DFT results

r²SCAN run on Ru2Al3 in I4/mmm, Fe on Ru's site (remark: not checked against measurements) finished: solution energy (against bulk Fe and bulk Ru) = 1.40 eV
HSE06 on r2SCAN geometries run on an extra Nb atom in amorphous Si3N4, charge +3, Fermi level at mid-gap, mean over cells' lowest sites (remark: not checked against measurements; a learned potential made the glass; the guest binds to a flaw of the glass in some cells) finished: solution energy (against a free Nb atom) = -3.68 eV
RPBE on r2SCAN geometries run on Zr in P6₃/mmc, hexagonal, substitutional osmium (OsZr) (remark: not checked against measurements) finished: solution energy (against bulk Os) = 0.33 eV
optB86b-vdW on r2SCAN geometries run on PtAl₂ in Fm-3m, cubic, germanium at the aluminum position (GeAl) (remark: not checked against measurements) finished: solution energy (against bulk Ge and bulk Al) = 0.73 eV
RPBE on r2SCAN geometries run on RhSi in Pnma, Pt on Si's site (remark: not checked against measurements) finished: solution energy (against bulk Pt and bulk Si) = 2.82 eV
RPBE on r2SCAN geometries run on RuSi in Pm-3m, cubic, interstitial zinc atom (Znᵢ) (remark: not checked against measurements; it pushes an atom of Si off its site) finished: solution energy (against bulk Zn) = 6.08 eV
RPBE on rescaled r2SCAN geometries run on TiAl3 in I4/mmm, interstitial Ar, most stable site, Ar takes a site of Al and pushes that atom out, Ar next to 4 Ti and 8 Al, host Al displaced off the lattice sites, Ar taken from Ar gas (remark: not checked against measurements; the lowest interstitial has a host atom off its site, which may take a high barrier to reach; in the undisturbed crystal it would dissolve less, bind to vacancies much more strongly and perhaps move faster) finished: solution energy (without zero-point energy) = 8.34 eV, solution energy (with zero-point energy from r2SCAN) = 8.37 eV
RPBE on r2SCAN geometries run on NbSi₂ in P6₂22, hexagonal, lanthanum at the niobium position (LaNb) (remark: not checked against measurements) finished: solution energy (against bulk La and bulk Nb) = 4.00 eV